* clean C54-TiSi$_2$(001) slab, N atom (in C3H8N; bonded to 2 C, and to Ti of the surface) of reacted Ti(NEtMe)4 (split into C9H24N3Ti (on Si and Ti) and C3H8N (on Ti)), coverage 0.64 per nm²: r2SCAN on r2SCAN+rVV10 geometries (remark: the thin slab distorts; the surface is metastable, as it has a lower form; other products may be lower) Bader charge of N (ground state) -1.24 e, Bader charge of N (with the core hole, counting its charge) -1.19 e, adsorbate's gain of Bader electrons with the core hole (which overstates the charge transfer) 0.63
* fluorinated wurtzite ZnO(10$\bar{1}$0) with 11.9 F per nm², C atom (bonded to H and 2 C) of intact adsorbed hexafluoroacetylacetone (enol), coverage 0.75 per nm²: r2SCAN+rVV10 (remark: the surface is metastable, as it has a lower form; at best metastable, as a reacted form is lower; a bond of the surface opens) bond length C-H 1.08 Å, shortest bond length C-C 1.38 Å, longest bond length C-C 1.40 Å, height above the adsorbate-free surface's top heavy atom 2.2 Å
* initially bare Rh(100), after adsorbing 3.5 N per nm², reaction NH3(g) → N(surface) + 3/2 H2(g), 1.15 nm² cell: rev-vdW-DF2//r2SCAN+rVV10 (remark: r2SCAN+rVV10 missed its lab check) mean reaction energy (from zero up to this coverage) 0.25 eV
* product adduct in the gas-phase ligand-exchange reaction of TiF$_4$ with SiCl(CH$_3$)$_3$ to give TiClF$_3$ and SiF(CH$_3$)$_3$, singlet: PW6B95-D3(BJ)//ωB97X-D3(BJ) (remark: not checked against measurements) enthalpy at 298 K relative to the separated reactants -47.7 kJ/mol
* the reaction Co(iPr-dad)2(g) + 2 SiCl4(g) + 2 H2(g) → CoSi2(s) + 6 C2H4(g) + 4 HCN(g) + 8 HCl(g), iPr-dad: 1,4-diisopropyl-1,4-diazabutadiene: optB88-vdW//rev-vdW-DF2 (remark: this method missed its lab check, putting depositions too far uphill) electronic reaction energy 15.70 eV, reaction free energy with each gas at 1 bar (200 °C) 4.53 eV, reaction free energy with each gas at 1 bar (300 °C) 2.47 eV, reaction free energy with each gas at 1 bar (400 °C) 0.41 eV
* missing oxygen atom with 2 added hydrogen atoms near the Ge(001)/HfO$_2$ interface, 0.4 Å into the amorphous HfO2 from interface 1, the upper (001) face of Ge against HfO2: HISS (remark: one site in one model; the passivant doesn't stay bonded at the defect; includes a wider rearrangement of the stack; the same calculation in HSE06 missed its lab check) transition level above valence band of Ge (+2/0) 0.82 eV
* an N dangling bond (backed by two Si and one Ga) near the interface of Si3N4 on the polar faces of Al0.25Ga0.75N, 1.5 Å into the amorphous Si3N4 from interface 1, the metal face, (0001), of Al0.25Ga0.75N against Si3N4, total charge 0, reaction: N-H → bare N + H on a nearby anion: r2SCAN + transition-state theory with a kT/h prefactor (remark: one path at one site in one model; not checked against measurements) log10 of the zero-point-corrected forward rate per second (at 125 °C) 10.3, log10 of the zero-point-corrected forward rate per second (at 400 °C) 11.6
* amorphous In-Zn-O with In:Zn = 1:2, metal with a share of the trapped electrons at an O vacancy holding one H (charge -1; with two electrons trapped on metals): r2SCAN ΔSCF (remark: not checked against measurements; a learned potential made the glass; most sites may ionize in a larger cell; some sites include a lasting rearrangement of the glass; most sites are probably less stable than at charge +1) scatter (1σ) of the core-level In 3d binding-energy shift (over 21 sites where that is In) 0.23 eV, scatter (1σ) of the core-level Zn 2p binding-energy shift (over 19 sites where that is Zn) 0.29 eV
* amorphous In-Ga oxide (In:Ga = 1:2), In atom (neighbours O at 2.06, 2.13, 2.17, 2.22 and 2.24 Å; H at 2.27 Å; nearest metal Ga at 3.18 Å; 2.27 Å from the defect) at an O vacancy holding one H (charge 0; as H on metal; the missing O was bonded to 3 Ga; nearest metals Ga at 1.6 Å, Ga at 1.9 Å, Ga at 2.3 Å, In at 3.3 Å and In at 3.7 Å): LAK on r2SCAN geometries (remark: a learned potential made the glass; it may ionize in a larger cell; this form is never the stable one in HSE06) net s spin on the atom (in its PAW sphere) 0.006 electrons, net p spin on the atom (in its PAW sphere) 0.008 electrons, net d spin on the atom (in its PAW sphere) 0.004 electrons
* wurtzite-type Al$_{0.67}$Sc$_{0.33}$N with zinc substituted on 2.08% and silicon on 2.08% of the cation sites, stress-free, one quasi-random Al30Sc16SiZnN48 cell, uniform polarization reversal through the layered hexagonal structure: DFT-LDA (remark: not checked against measurements) switching barrier 51.1 meV per formula unit, energy of the reversed state relative to the start, with the dopants left in place 7.4 meV per formula unit, spontaneous polarization (half the charge switched along c) 109.8 μC/cm²
* unpassivated TiN(100) surface, reaction SiH2I2 → SiH2I* + I* (dissociative adsorption), 1.16 nm² cell: RPBE//r2SCAN+rVV10 (remark: not checked against measurements; its electronic state is in doubt) adsorption energy before reaction (negative if bound) -1.09 eV, reaction energy (from the separated reactants to the product) -0.95 eV
* Si(100)-(2×1) surface made up of H–Si–Si–OH dimers with all OH groups on one side of the row, band of the Mo-O stretch of O bonded to Mo (one mode per cell) at the reacting site after the step O-H* + O-MoO2Cl* → (O)2MoO2* + HCl (earlier: MoO2Cl2 binds at O-H and loses Cl as HCl), 1.2 nm² cell: r2SCAN+rVV10 (remark: not checked against measurements; the product may have lower forms) infrared intensity (per cell, field normal to the surface) 90 km/mol
* 2H-MoTe$_2$ (space group P63/mmc) doped with 1.6×10²¹ cm⁻³ sulfur occupying 6.25% of the tellurium sites, bulk layered crystal, periodic array of neutral dopants, at the undoped r2SCAN+rVV10 lattice: r2SCAN+rVV10 (remark: not checked against measurements) mean linear lattice strain if the cell were freed -0.526 %, lattice strain along c if the cell were freed -0.087 %, lattice strain perpendicular to c if the cell were freed -0.745 %, linear lattice strain per dopant density -3.24 Å³, computed change in the band gap from the dopants' lattice strain alone 0.015 eV
* Sc-terminated ScSi(010) surface with one Sc atom at 4.8 Å depth replaced by H, axes c < a < b, H sits at the side of the vacancy, whose formation is included: rev-vdW-DF2 (remark: this method missed its lab check on pure metals) substitution energy (H taken from gaseous ½ H2, Sc returned to solid Sc) 3.09 eV
* amorphous In-Ga oxide (In:Ga = 2:1), O atom (bonded to 2 In and 1 Ga; 3.58 Å from the defect) at an O vacancy with one H 4.4 Å away (charge +1; as H on metal; the missing O was bonded to 1 In and 2 Ga; the metals nearest to the vacant site are Ga at 2.1 Å, Ga at 2.5 Å, In at 2.7 Å, In at 3.1 Å and Ga at 3.2 Å): LAK on r2SCAN geometries (remark: such values missed their lab check; a learned potential made the glass) quadrupole coupling C_Q of ¹⁷O 3.82 MHz
* cubic Cu$_2$O (Pn$\bar{3}$m), Mg replacing Cu, net spin 1 μB at charge 0 and 0 μB at charge -1, in a metastable form at charge 0: r2SCAN meta-GGA (remark: one charge would lose its carrier to a band; this method missed its lab check) transition level above valence band (0/-1) 0.87 eV, transition level below conduction band (0/-1) -0.08 eV
* hydroxylated monoclinic HfO2(-111), with 2.3 terminal OH and 2.3 bridging OH per nm², band of the antisymmetric C-H stretch of CH3 bonded to Al and Hf (one mode per cell) at the reacting site after the step O-H* + AlMe3 → O-AlMe2* + CH4, 1.3 nm² cell: DFT (PBEsol) (remark: the product may have lower forms) mean length of the stretching bonds 1.102 Å
* Ag at the fcc Ir Σ7 (321)[$\bar{1}$11] symmetric tilt GB, one solute atom per 0.83 nm²: r2SCAN meta-GGA (remark: not checked against measurements) free-surface segregation energy from a substitutional site in bulk Ir (negative if bound) (solute left where the cleavage finds it) -1.60 eV
* 4H-SiC (P6$_3$mc), defect pair of a Si-on-C antisite defect and B replacing C, in its lowest form at each charge: DD-r2SCAN (remark: not checked against measurements) transition level above valence band (+1/0) 1.12 eV, pressure coefficient of the transition level's height above the valence band (+1/0) 13 meV/GPa, pressure coefficient of the transition level's depth below the conduction band (+1/0) -10 meV/GPa
* amorphous multicomponent oxide with In, Ga and Zn cations in a mole ratio of 2:3:1, In atom (bonded to 6 O at 2.16 to 2.29 Å), defect-free, quenched sample 4: r2SCAN with semicore states (remark: such values missed their lab check, which had only other elements; a learned potential made the glass) quadrupole coupling C_Q of ¹¹⁵In -135 MHz
* amorphous multicomponent oxide with In, Ga and Zn cations in a mole ratio of 1:1:4, O atom (bonded to 4 Zn; 3.97 Å from the defect) at interstitial H (charge +1; as a hydroxyl; nearest metals Zn at 2.4 Å, Zn at 2.4 Å, Zn at 2.5 Å, Zn at 2.7 Å and In at 2.7 Å): r2SCAN meta-GGA (remark: such values missed their lab check; a learned potential made the glass) quadrupole coupling C_Q of ¹⁷O 3.89 MHz, field-gradient asymmetry η 0.82
* MgO (Fm-3m), Hg on Mg's site, charge +1, spin 1/2, about D4h symmetry, nucleus: Mg with 6 O at 2.05 to 2.10 Å, 4.26 Å from the atom with the most spin, mean of 4 alike: HSE06 hybrid DFT quadrupole coupling eQVzz/h of ²⁵Mg 0.88 MHz, net spin on the atom (in its Voronoi cell) 0.006 electrons, net p spin on the atom (in its PAW sphere) 0.002 electrons, net d spin on the atom (in its PAW sphere) 0.001 electrons
* β-Si3N4(0001) with 6.0 F and 6.0 NH per nm², recoil ejection of NH from the surface, kick 25° from the outward normal at a random open azimuth to the group NH as a whole, which has 2 N-Si bonds to the surface and whose N lies 1.32 Å below the highest atom, 1.50 nm² cell at 0 K, one trajectory after a recoil of 11.47 eV: r2SCAN molecular dynamics magnetic moment within the NH's atomic spheres (at 63.46 fs) 1.26 μB
* Si–Si bond cleavage by water in the Si cluster model Si(SiH$_3$)(OH)$_2$-SiH$_3$ in the aqueous phase, 4 further explicit waters, in pure water, direct path with no adduct: r2SCAN-D4/SMD//B3LYP-D4 (remark: this method missed its lab check) Gibbs energy of the reactant complex relative to the separated reactants (25 °C) 4.9 kJ/mol, Gibbs energy of the first transition state relative to the separated reactants (Si-O forms, Si-Si breaks and H transfer, 25 °C) 78.9 kJ/mol, Gibbs energy of the intermediate relative to the separated reactants (with the bond broken and a new group on the center, 25 °C) 55.5 kJ/mol, Gibbs energy of the product complex relative to the separated reactants (25 °C) -92.0 kJ/mol
* cubic Ga$_7$AlAs$_8$ (F$\bar{4}$3m), Se replacing As, an ordered alloy, on the 16e site with 1 Al + 3 Ga neighbours at a mean 2.45 Å, with the pure elements as reservoirs: HSE06 hybrid DFT (remark: not checked against measurements) formation energy with Fermi level in mid gap -0.21 eV, most stable charge with Fermi level in mid gap 1 e, formation energy with Fermi level at valence band top (charge +1) -0.95 eV
* amorphous Ga-Zn oxide (Ga:Zn = 1:1), O atom (bonded to 1 Ga and 3 Zn; 2.84 Å from the defect) at an O vacancy holding one H (charge -1; as H on metal; the missing O was bonded to 2 Ga and 1 Zn; nearest metals Ga at 1.7 Å, Ga at 2.0 Å, Zn at 2.2 Å, Ga at 3.6 Å and Ga at 3.6 Å): r2SCAN meta-GGA (remark: such values missed their lab check; a learned potential made the glass; metals trap two of the electrons; the sign means little, as η is near 1) quadrupole coupling C_Q of ¹⁷O 2.81 MHz, field-gradient asymmetry η 0.91
* amorphous multicomponent oxide with In, Ga and Zn cations in a mole ratio of 4:1:1, Ga atom (bonded to 4 O; 3.99 Å from the defect) at an O vacancy holding two H (charge +2; as one H on metal and a hydroxyl; the missing O was bonded to 4 In; nearest metals In at 2.1 Å, In at 2.3 Å, In at 2.5 Å, In at 2.6 Å and Ga at 3.3 Å): LAK on r2SCAN geometries (remark: such values missed their lab check; a learned potential made the glass) quadrupole coupling C_Q of ⁷¹Ga -6.9 MHz
* α-Al$_2$O$_3$, defect pair of Y replacing Al and F replacing O, charge 0, spin 1/2, about C1 symmetry, nucleus: Y with 6 O at 2.08 to 2.97 Å and 1 F at 2.12 Å, part of the defect and with the most spin: DD-PBE0 on HSE06 geometries (remark: this charge is never the stable one) net spin on the atom (in its Voronoi cell) 0.312 electrons
* a-Ta$_2$O$_5$ (4.7 OH/nm²), C atom (in C2H6AlO; bonded to 2 H, C and Al) of the adsorbed product of the step O-AlEt2* + H2O → O-AlEt(OH)* + C2H6 (earlier: AlEt3 monomer binds at O-H and loses Et as C2H6), coverage 0.79 per nm²: PBEsol ΔSCF on r2SCAN+rVV10 geometries (remark: its lab check passed, but had no case like this; one small patch, and a learned potential made the glass; the surface is metastable, as it has a lower form; the product may have lower forms) core-level C 1s binding energy (from the vacuum level of the adsorbate-free surface, calibrated to one measured line) 287.77 eV
* W (Im$\bar{3}$m), ordered alloy with V substituting for 1 of 16 W atoms, neutral W15V cell of symmetry Pm-3m, in tension along [100], other stresses relaxed: r2SCAN meta-GGA transverse strain (perpendicular to the load and to [010], at 1% tensile strain) -0.3 %, transverse strain (perpendicular to the load and to [010], at 2.5% tensile strain) -0.6 %, transverse strain (perpendicular to the load and to [010], at 5% tensile strain) -1.3 %, transverse strain (perpendicular to the load and to [010], at 7.5% tensile strain) -2.0 %, transverse strain (perpendicular to the load and to [010], at 10% tensile strain) -2.7 %, transverse strain (perpendicular to the load and to [010], at 12.5% tensile strain) -3.5 %
* zircon (ZrSiO$_4$), defect pair of Y replacing Zr and F replacing O, charge +1, spin 1/2, about C1 symmetry, nucleus: Zr with 8 O at 2.07 to 2.31 Å, 2.2 Å from the atom with the most spin: HSE06 hybrid DFT (remark: the isotropic part lacks core polarization) axial ⁹¹Zr hyperfine coupling b (A∥ = a + 2b) 0.62 MHz
* Mo_i in amorphous Na$_2$Si$_2$O$_5$, charge +2, mean over cells: r2SCAN meta-GGA (remark: not checked against measurements; a learned potential made the glass; a lower path may be missing) barrier to migrate 10 Å from its lowest site 2.35 eV